diamond-cubic Ge, substitutional Cr impurity (Cr_Ge), charge state 0, 2 unpaired spins by PBEsol (partly with r2SCAN force constants) + T-matrix and Boltzmann transport (remark: the same calculation in r2SCAN missed its lab check; leaves out scattering by the defect's spin or reorientation; from a small supercell, whose images affect the defect strongly; the host's gap nearly or wholly closes in this functional; sensitive to a small gap between the defect's levels) => κ_lat(300 K) at a defect concentration of 1×10¹⁷ cm⁻³ 49.8 W/mK, lattice thermal conductivity at room temperature for a defect concentration of 1 × 10¹⁸ cm⁻³ 49.2 W/mK, κ_lat(300 K) at a defect concentration of 1×10¹⁹ cm⁻³ 44.6 W/mK, lattice thermal conductivity at room temperature for a defect concentration of 1 × 10²⁰ cm⁻³ 30.1 W/mK, phonon heat conductivity for 1 × 10²¹ defects per cubic centimeter at room temperature 13.4 W/mK
zinc-blende BP, Cu on B's site, charge -2, no free-carrier scattering by PBEsol (partly with r2SCAN force constants) + T-matrix and Boltzmann transport (remark: the same calculation in r2SCAN missed its lab check on dopants that give free carriers; from a small supercell, whose images affect the defect strongly) => κ_lat(300 K) at a defect concentration of 1×10¹⁷ cm⁻³ 490 W/mK, lattice thermal conductivity at room temperature for a defect concentration of 1 × 10¹⁸ cm⁻³ 454 W/mK, κ_lat(300 K) at a defect concentration of 1×10¹⁹ cm⁻³ 334 W/mK, lattice thermal conductivity at room temperature for a defect concentration of 1 × 10²⁰ cm⁻³ 158 W/mK, phonon heat conductivity for 1 × 10²¹ defects per cubic centimeter at room temperature 54.2 W/mK
4H-SiC (space group P63mc), Ba on C's site, 4H polytype, hexagonal (h) C site, charge +2, 2 unpaired electrons, no free-carrier scattering, 1e20 defects/cm³ by HSE06 (partly with r2SCAN force constants) + T-matrix and Boltzmann transport (remark: the same calculation in r2SCAN missed its lab check on dopants that give free carriers; the defect's scattering is probably a little low; leaves out scattering by the defect's spin or reorientation; from a small supercell, whose images affect the defect strongly) => κL (⊥ c, 300 K) 139 W/mK, phonon thermal conductivity parallel to the c-axis at room temperature 125 W/mK
ZnInGaO4 (space group R3m), W on In's site, ordered model, charge +2, 1 unpaired electron, no free-carrier scattering, 1e20 defects/cm³, averaged over directions by HSE06 (partly with r2SCAN force constants) + T-matrix and Boltzmann transport (remark: the same calculation in r2SCAN missed its lab check on dopants that give free carriers; leaves out scattering by the defect's spin or reorientation; the change in the bonds probably reaches beyond the atoms calculated; the real, disordered material conducts heat much less well) => κ_lat at room temperature with the defects modeled as pure mass disorder 22.7 W/mK
zinc-blende InP (space group F-43m), Cr-for-In substitution (Cr_In), charge state 0, 3 unpaired spins by r2SCAN + T-matrix and Boltzmann transport (remark: this method missed its lab check; leaves out scattering by the defect's spin or reorientation; rough, as it's largely extrapolated to long waves; rough, as its electronic state depends on the k-points) => phonon heat conductivity for 1 × 10²¹ defects per cubic centimeter at room temperature 2.77 W/mK
wurtzite BeO, Ga-for-Be substitution (Ga_Be), charge state -1, free-carrier scattering neglected, defect concentration 1 × 10²⁰ cm⁻³, directionally averaged by HSE06 (partly with r2SCAN force constants) + T-matrix and Boltzmann transport (remark: the same calculation in r2SCAN missed its lab check on dopants that give free carriers; the defect's scattering is probably a little low) => κL (300 K, boundary MFP 20 nm) 38.0 W/mK, κL (300 K, boundary MFP 100 nm) 69.1 W/mK, κL (300 K, boundary MFP 1000 nm) 94.1 W/mK
zinc-blende GaSb (space group F-43m), Fe-for-Ga substitution (Fe_Ga), q = -1, S = 4/2, without phonon–carrier scattering, n_def = 1×10²⁰ cm⁻³ by r2SCAN + T-matrix and Boltzmann transport (remark: this method missed its lab check on dopants that give free carriers; the defect's scattering is probably a little low; leaves out scattering by the defect's spin or reorientation) => lattice thermal conductivity κL at room temperature including only the force-constant perturbation of the defect 23.6 W/mK
wurtzite InN (space group P6_3mc), C-for-N substitution (C_N), uncharged, 1 unpaired spin per defect, 1×10^20 defects per cm³, mean over directions by r2SCAN + T-matrix and Boltzmann transport (remark: this method missed its lab check; leaves out scattering by the defect's spin or reorientation; rough, as its electronic state depends on the k-points; sensitive to a small gap between the defect's levels) => κ_lat at room temperature with the defects modeled as pure mass disorder 117 W/mK, lattice thermal conductivity κL at room temperature including only the force-constant perturbation of the defect 56.3 W/mK
β-Si3N4 (space group P63/m), C on N's site, 2c (on the threefold axis) N site, charge +1, C relaxed off the site, no free-carrier scattering, averaged over directions by HSE06 (partly with r2SCAN force constants) + T-matrix and Boltzmann transport (remark: the same calculation in r2SCAN missed its lab check on dopants that give free carriers; the defect's scattering is probably a little low; this method makes the pure crystal's conductivity far too high) => κ_lat(300 K) at a defect concentration of 1×10¹⁷ cm⁻³ 204 W/mK, lattice thermal conductivity at room temperature for a defect concentration of 1 × 10¹⁸ cm⁻³ 203 W/mK, κ_lat(300 K) at a defect concentration of 1×10¹⁹ cm⁻³ 192 W/mK, lattice thermal conductivity at room temperature for a defect concentration of 1 × 10²⁰ cm⁻³ 140 W/mK, phonon heat conductivity for 1 × 10²¹ defects per cubic centimeter at room temperature 68.0 W/mK
beta-Ga2O3 (space group C2/m), Sr on Ga's site, octahedral Ga site, charge -1, no free-carrier scattering, 1e20 defects/cm³, averaged over directions by r2SCAN + T-matrix and Boltzmann transport (remark: this method missed its lab check on dopants that give free carriers; the defect's scattering is probably a little low) => lattice thermal conductivity κL at room temperature including only the force-constant perturbation of the defect 14.2 W/mK
wurtzite GaN (space group P6_3mc), W-for-Ga substitution (W_Ga), q = +1, 2 unpaired e⁻, directional avg., excl. free-carrier scattering by PBEsol (partly with r2SCAN force constants) + T-matrix and Boltzmann transport (remark: the same calculation in r2SCAN missed its lab check on dopants that give free carriers; the defect's scattering is probably a little low; leaves out scattering by the defect's spin or reorientation; from a small supercell, whose images affect the defect strongly) => κ_lat(300 K) at a defect concentration of 1×10¹⁷ cm⁻³ 223 W/mK, lattice thermal conductivity at room temperature for a defect concentration of 1 × 10¹⁸ cm⁻³ 215 W/mK, κ_lat(300 K) at a defect concentration of 1×10¹⁹ cm⁻³ 174 W/mK, lattice thermal conductivity at room temperature for a defect concentration of 1 × 10²⁰ cm⁻³ 87.5 W/mK, phonon heat conductivity for 1 × 10²¹ defects per cubic centimeter at room temperature 28.0 W/mK
zinc-blende GaAs (space group F-43m), Zn interstitial (Zn_i), defect charge +1, spin moment 1 μB, 1×10²⁰ defects per cm³, phonon-electron scattering not included by PBEsol (partly with r2SCAN force constants) + T-matrix and Boltzmann transport (remark: the same calculation in r2SCAN missed its lab check on dopants that give free carriers; the defect's scattering is probably a little low; leaves out scattering by the defect's spin or reorientation; from a small supercell, whose images affect the defect strongly) => κL (300 K, boundary MFP 20 nm) 4.80 W/mK, κL (300 K, boundary MFP 100 nm) 8.90 W/mK, κL (300 K, boundary MFP 1000 nm) 14.9 W/mK
diamond cubic Si (space group Fd-3m), Te on Si's site, neutral, 1e20 defects/cm³ by r2SCAN + T-matrix and Boltzmann transport (remark: this method missed its lab check; rough, as its electronic state depends on the k-points; sensitive to a small gap between the defect's levels) => κL (300 K, boundary MFP 20 nm) 12.7 W/mK, κL (300 K, boundary MFP 100 nm) 21.9 W/mK, κL (300 K, boundary MFP 1000 nm) 30.3 W/mK
2H-AlN, Au-for-Al substitution (Au_Al), charge state 0, 2 unpaired spins, isotropic average by r2SCAN + T-matrix and Boltzmann transport (remark: this method missed its lab check; leaves out scattering by the defect's spin or reorientation; rough, as its electronic state depends on the k-points) => κ_lat(300 K) at a defect concentration of 1×10¹⁷ cm⁻³ 337 W/mK, lattice thermal conductivity at room temperature for a defect concentration of 1 × 10¹⁸ cm⁻³ 307 W/mK, κ_lat(300 K) at a defect concentration of 1×10¹⁹ cm⁻³ 231 W/mK, lattice thermal conductivity at room temperature for a defect concentration of 1 × 10²⁰ cm⁻³ 93.7 W/mK, phonon heat conductivity for 1 × 10²¹ defects per cubic centimeter at room temperature 20.4 W/mK
bixbyite In2O3, Se-for-O substitution (Se_O), charge state +4, off-site Se (interstitial–vacancy-like), free-carrier scattering neglected, defect concentration 1×10²⁰ cm⁻³ by r2SCAN + T-matrix and Boltzmann transport (remark: this method missed its lab check on dopants that give free carriers; the defect's scattering is probably a little low) => κL (300 K, boundary MFP 20 nm) 2.72 W/mK, κL (300 K, boundary MFP 100 nm) 3.74 W/mK, κL (300 K, boundary MFP 1000 nm) 5.66 W/mK
cubic ZnTe, Sn-for-Zn substitution (Sn_Zn), charge q = 0, off-site relaxation of Sn, quasi-interstitial beside the vacant site by HSE06 (partly with r2SCAN force constants) + T-matrix and Boltzmann transport (remark: the same calculation in r2SCAN missed its lab check) => κ_lat(300 K) at a defect concentration of 1×10¹⁷ cm⁻³ 17.9 W/mK, lattice thermal conductivity at room temperature for a defect concentration of 1 × 10¹⁸ cm⁻³ 17.6 W/mK, κ_lat(300 K) at a defect concentration of 1×10¹⁹ cm⁻³ 15.0 W/mK, lattice thermal conductivity at room temperature for a defect concentration of 1 × 10²⁰ cm⁻³ 8.02 W/mK, phonon heat conductivity for 1 × 10²¹ defects per cubic centimeter at room temperature 2.91 W/mK
alpha-Al2O3 (space group R-3c), Bi on Al's site, charge +2, no free-carrier scattering, averaged over directions by PBEsol (partly with r2SCAN force constants) + T-matrix and Boltzmann transport (remark: the same calculation in r2SCAN missed its lab check on dopants that give free carriers; the defect's scattering is probably a little low; may not be converged in the phonon mesh) => κ_lat(300 K) at a defect concentration of 1×10¹⁷ cm⁻³ 36.4 W/mK, lattice thermal conductivity at room temperature for a defect concentration of 1 × 10¹⁸ cm⁻³ 36.0 W/mK, κ_lat(300 K) at a defect concentration of 1×10¹⁹ cm⁻³ 33.2 W/mK, lattice thermal conductivity at room temperature for a defect concentration of 1 × 10²⁰ cm⁻³ 23.3 W/mK, phonon heat conductivity for 1 × 10²¹ defects per cubic centimeter at room temperature 9.26 W/mK
zinc-blende InAs, W-for-In substitution (W_In), charge state +1, 2 unpaired electrons, free-carrier scattering neglected by r2SCAN + T-matrix and Boltzmann transport (remark: this method missed its lab check on dopants that give free carriers; the defect's scattering is probably a little low; leaves out scattering by the defect's spin or reorientation; the host's gap nearly or wholly closes in this functional) => κ_lat(300 K) at a defect concentration of 1×10¹⁷ cm⁻³ 24.2 W/mK, lattice thermal conductivity at room temperature for a defect concentration of 1 × 10¹⁸ cm⁻³ 24.1 W/mK, κ_lat(300 K) at a defect concentration of 1×10¹⁹ cm⁻³ 23.2 W/mK, lattice thermal conductivity at room temperature for a defect concentration of 1 × 10²⁰ cm⁻³ 18.0 W/mK, phonon heat conductivity for 1 × 10²¹ defects per cubic centimeter at room temperature 8.75 W/mK
rutile GeO2 (space group P42/mnm), W on Ge's site, charge +2, no free-carrier scattering, 1e20 defects/cm³, averaged over directions by HSE06 (partly with r2SCAN force constants) + T-matrix and Boltzmann transport (remark: the same calculation in r2SCAN missed its lab check on dopants that give free carriers) => κ_lat at room temperature with the defects modeled as pure mass disorder 40.8 W/mK
zinc-blende GaP, C interstitial (C_i), defect charge +1, spin moment 1 μB, 1×10²⁰ defects per cm³, phonon-electron scattering not included by PBEsol (partly with r2SCAN force constants) + T-matrix and Boltzmann transport (remark: the same calculation in r2SCAN missed its lab check on dopants that give free carriers; the defect's scattering is probably a little low; leaves out scattering by the defect's spin or reorientation; from a small supercell, whose images affect the defect strongly) => κL (300 K, boundary MFP 20 nm) 5.95 W/mK, κL (300 K, boundary MFP 100 nm) 11.4 W/mK, κL (300 K, boundary MFP 1000 nm) 19.0 W/mK
zinc-blende Ge0.5Si0.5, O-for-Ge substitution (O_Ge), q=-1, 1 unpaired electron, O off its site, interstitial-plus-vacancy-like, ordered cell, phonon–free-carrier scattering off, defect density 1×10²⁰ cm⁻³ by HSE06 (partly with r2SCAN force constants) + T-matrix and Boltzmann transport (remark: the same calculation in r2SCAN missed its lab check on dopants that give free carriers; leaves out scattering by the defect's spin or reorientation; from a small supercell, whose images affect the defect strongly; the real, disordered material conducts heat much less well) => κ_lat at room temperature with the defects modeled as pure mass disorder 89.6 W/mK, lattice thermal conductivity κL at room temperature including only the force-constant perturbation of the defect 32.4 W/mK
B4 ZnO, Pt-for-Zn substitution (Pt_Zn), charge 0, 2 unpaired electrons, off-site Pt relaxation, defect density 1×10^20 cm^-3 by HSE06 (partly with r2SCAN force constants) + T-matrix and Boltzmann transport (remark: the same calculation in r2SCAN missed its lab check; leaves out scattering by the defect's spin or reorientation) => κL (⊥ c, 300 K) 22.7 W/mK, phonon thermal conductivity parallel to the c-axis at room temperature 26.4 W/mK
B3 AlSb, Ge-for-Al substitution (Ge_Al), charge state -1, off-site Ge (interstitial–vacancy-like), free-carrier scattering neglected, defect concentration 1×10²⁰ cm⁻³ by PBEsol (partly with r2SCAN force constants) + T-matrix and Boltzmann transport (remark: the same calculation in r2SCAN missed its lab check on dopants that give free carriers; from a small supercell, whose images affect the defect strongly) => κ_lat at room temperature with the defects modeled as pure mass disorder 34.2 W/mK
monoclinic HfO2 (space group P21/c), B on Hf's site, charge +3, B relaxed off the site, like an interstitial beside a vacancy, no free-carrier scattering, 1e20 defects/cm³, axes a < b < c by r2SCAN + T-matrix and Boltzmann transport (remark: this method missed its lab check on dopants that give free carriers; the defect's scattering is probably a little low; the host's anharmonic force constants fit less well than usual) => lattice thermal conductivity along the a axis at room temperature 9.31 W/mK, lattice thermal conductivity along the b axis at room temperature 9.80 W/mK, lattice contribution to the thermal conductivity normal to both the a and b axes at room temperature 8.04 W/mK
c-BAs, Cl interstitial (Cl_i), defects of charge +1, ignoring scattering from mobile carriers by HSE06 (partly with r2SCAN force constants) + T-matrix and Boltzmann transport (remark: the same calculation in r2SCAN missed its lab check on dopants that give free carriers; from a small supercell, whose images affect the defect strongly; rough, as an atom is too loosely held to be harmonic) => κ_lat(300 K) at a defect concentration of 1×10¹⁷ cm⁻³ 1590 W/mK, lattice thermal conductivity at room temperature for a defect concentration of 1 × 10¹⁸ cm⁻³ 1330 W/mK, κ_lat(300 K) at a defect concentration of 1×10¹⁹ cm⁻³ 584 W/mK, lattice thermal conductivity at room temperature for a defect concentration of 1 × 10²⁰ cm⁻³ 157 W/mK, phonon heat conductivity for 1 × 10²¹ defects per cubic centimeter at room temperature 55.9 W/mK